DFT results

Within r²SCAN, Al4GeC2 in C2/m is found to have a density of 2.96 g cm⁻³, an energy above the convex hull of competing phases of 136 meV per atom and a cohesive energy of 4.79 eV atom⁻¹.
Within r²SCAN, a (112)-oriented surface of Mn3Co3Ga2 in Pmmm is found to have an E_surf of 1.7 J/m^2.
Within r²SCAN, Cd3InCr8AsSe3S12 in P1 is found to have a heat of formation of -0.9 eV atom⁻¹.
Hf3Si in I-4 was studied in r²SCAN, where its net spin moment equals 0.0 Bohr magnetons per atom.